We ran r²SCAN on tetragonal scandium tungsten carbide (Sc<sub>3</sub>WC<sub>4</sub>) (space group #139) and found that its mass density is 6.53 g/cc, its atomization energy per atom is 6.81 eV per atom and its total DOS at the Fermi energy is 0.35 per eV per atom.
We ran r²SCAN on tetragonal NbFe<sub>2</sub>Ir<sub>5</sub> intermetallic (space group #139) and found that its mass density is 17.20 g/cc, its energy relative to competing phases is 59 meV per atom, its atomization energy per atom is 6.81 eV per atom and its total DOS at the Fermi energy is 0.58 per eV per atom.
We ran r²SCAN on orthorhombic barium tin sulfide (BaSnS<sub>3</sub>) (space group #62) and found that its mass density is 4.70 g/cc, its energy relative to competing phases is 3 meV per atom and its atomization energy per atom is 4.16 eV per atom. When BaSnS3 (monoclinic) is measured, the density is 4.14 g/cm³ (experimental).
We ran r²SCAN on trigonal hafnium oxydifluoride (space group #152) and found that its mass density is 5.79 g/cc, its energy relative to competing phases is 49 meV per atom and its atomization energy per atom is 6.66 eV per atom.
We ran r²SCAN+rVV10 on InBi (space group P4/nmm) and found that its mass density is 8.82 g/cc, its energy relative to competing phases is 12 meV per atom, its atomization energy per atom is 2.62 eV per atom and its total DOS at the Fermi energy is 0.23 per eV per atom.
We ran rev-vdW-DF2 on Ca2SbI (space group I41/amd) and found that its mass density is 4.08 g/cc and its energy relative to competing phases is 23 meV per atom.
We ran r²SCAN on trigonal rubidium cobalt hydride (Rb<sub>3</sub>Co<sub>2</sub>H<sub>9</sub>) (space group #164) and found that its mass density is 3.44 g/cc and its atomization energy per atom is 2.47 eV per atom.
We ran r²SCAN on rhombohedral BiInSe<sub>2</sub>Te (space group #160) and found that its mass density is 6.69 g/cc, its energy relative to competing phases is 78 meV per atom and its atomization energy per atom is 2.84 eV per atom.
We ran r²SCAN on KTaO3 (space group Fd-3m) and found that its mass density is 6.02 g/cc, its energy relative to competing phases is 47 meV per atom and its atomization energy per atom is 6.35 eV per atom. Measurements on KTaO3 (cubic perovskite, Pm-3m) find a density of 7.022 g/cm³ (calculated from crystal structure).
When tetragonal potassium periodate (space group #88) is calculated with r²SCAN, the mass density is 3.71 g/cc and the atomization energy per atom is 3.00 eV per atom. Measurements on KIO4 (I41/a) find a density of 3.618 g/cm³ (tetragonal, H0_4).
When tetragonal Cs<sub>2</sub>NaS<sub>4</sub>Sb (space group #121) is calculated with r²SCAN+rVV10, the mass density is 3.57 g/cc, the energy relative to competing phases is 27 meV per atom and the atomization energy per atom is 3.27 eV per atom.
When orthorhombic strontium lutetium copper telluride (SrLuCuTe<sub>3</sub>) (space group #63) is calculated with r²SCAN+rVV10, the mass density is 6.87 g/cc, the energy relative to competing phases is -15 meV per atom and the atomization energy per atom is 4.39 eV per atom.
We ran r²SCAN+rVV10 on Sc3HfSe5 (space group Cm) and found that its mass density is 6.04 g/cc, its energy relative to competing phases is 70 meV per atom, its atomization energy per atom is 5.42 eV per atom and its total DOS at the Fermi energy is 0.48 per eV per atom.
When orthorhombic BrCuSe<sub>2</sub>Si (space group #31) is calculated with r²SCAN+D4, the mass density is 4.58 g/cc and the energy relative to competing phases is 26 meV per atom.
We ran r²SCAN on RhSi (space group P-62m) and found that its mass density is 7.10 g/cc, its atomization energy per atom is 5.70 eV per atom and its total DOS at the Fermi energy is 0.26 per eV per atom. Experimentally, RhSi (B20, P213) has a density of 8.5 g/cm³ (X-ray density).
We ran r²SCAN on merwinite (tricalcium magnesium disilicate) and found that its mass density is 3.33 g/cc, its energy relative to competing phases is 17 meV per atom and its atomization energy per atom is 6.11 eV per atom. In the lab, Ca3MgSi2O8 (P21/c) shows a density of 3.33 g/cm³ (merwinite).
We ran GGA-PBEsol on monoclinic La<sub>5</sub>Pt<sub>2</sub> intermetallic (space group #15) and found that its mass density is 8.64 g/cc and its total DOS at the Fermi energy is 1.15 per eV per atom.
When orthorhombic barium magnesium cobalt hydride (BaMg<sub>2</sub>CoH<sub>8</sub>) (space group #47) is calculated with r²SCAN, the mass density is 3.25 g/cc, the energy relative to competing phases is 34 meV per atom, the atomization energy per atom is 2.77 eV per atom and the total DOS at the Fermi energy is 0.15 per eV per atom.
When SrHg2Cd2 (space group I4/mmm) is calculated with r²SCAN+rVV10, the mass density is 9.15 g/cc, the energy relative to competing phases is 3 meV per atom, the atomization energy per atom is 1.59 eV per atom and the total DOS at the Fermi energy is 0.45 per eV per atom.
We ran r²SCAN+rVV10 on orthorhombic FSZr (space group #59) and found that its mass density is 4.20 g/cc, its energy relative to competing phases is 162 meV per atom, its atomization energy per atom is 5.96 eV per atom and its total DOS at the Fermi energy is 0.23 per eV per atom.
When tetragonal GePaSb (space group #129) is calculated with r²SCAN, the mass density is 9.66 g/cc, the atomization energy per atom is 4.69 eV per atom and the total DOS at the Fermi energy is 0.578 per eV per atom.
We ran r²SCAN+rVV10 on hexagonal Br<sub>2</sub>Ca<sub>2</sub>CuP (space group #194) and found that its mass density is 3.77 g/cc, its energy relative to competing phases is 20 meV per atom and its atomization energy per atom is 4.14 eV per atom.
We ran r²SCAN+rVV10 on trigonal potassium tribromide (space group #152) and found that its mass density is 3.16 g/cc and its atomization energy per atom is 2.34 eV per atom.
When hexagonal FI<sub>2</sub>Na (space group #187) is calculated with r²SCAN, the mass density is 4.01 g/cc, the energy relative to competing phases is 211 meV per atom and the atomization energy per atom is 2.38 eV per atom.